Computed values

1. amorphous 1:2:1 indium-gallium-zinc oxide, O atom (bonded to 1 In and 2 Ga at 1.85 to 2.07 Å), sample 6, generated by quenching, no defect introduced: DFT (r2SCAN) (remark: such values missed their lab check; a learned potential made the glass) ¹⁷O quadrupole coupling C_Q (eQV_zz/h) 5.91 MHz, asymmetry parameter η of the electric field gradient tensor 0.08
2. amorphous In-Ga-Zn oxide (In:Ga:Zn = 1:3:6), O atom (bonded to 1 Ga and 3 Zn; 2.94 Å from the defect) at an O vacancy holding two H (charge 0; as two H on metals; the missing O was bonded to 4 Zn; nearest metals Zn at 1.8 Å, Zn at 2.1 Å, Zn at 2.4 Å, Zn at 2.8 Å and Ga at 3.4 Å): DFT (r2SCAN) (remark: such values missed their lab check; a learned potential made the glass; the sign means little, as η is near 1) ¹⁷O quadrupole coupling C_Q (eQV_zz/h) -2.09 MHz, asymmetry parameter η of the electric field gradient tensor 0.93